Heusler SnPd$_{2}$Ti, (1 1 0) surface, 9.0 Å thick / DFT (r2SCAN) / D(E) averaged from about 0.2 eV below to about 0.2 eV above E$_{F}$ 0.828 states/eV per atom
tetragonal Al$_{4}$GaIr (I4$_{1}$/amd, #141), (0 1 0) surface, 10.5 Å thick / r2SCAN+rVV10+SOC / D(E) averaged from about 0.2 eV below to about 0.2 eV above E$_{F}$ 0.367 states/eV per atom
monoclinic Co$_{5}$Cr (C2/m, #12), (1 0 0) surface, 3.7 Å thick / DFT (r2SCAN) / D(E) averaged from about 0.2 eV below to about 0.2 eV above E$_{F}$ 1.074 states/eV per atom / spin polarisation of the electronic states near the Fermi level -44.66 % / largest single-site spin moment (m$_{max}$) 1.976 Bohr magnetons
SnSbTe3 (P21/m), sheet, 2 layers / r2SCAN+rVV10 / D(E) averaged from about 0.2 eV below to about 0.2 eV above E$_{F}$ 0.468 states/eV per atom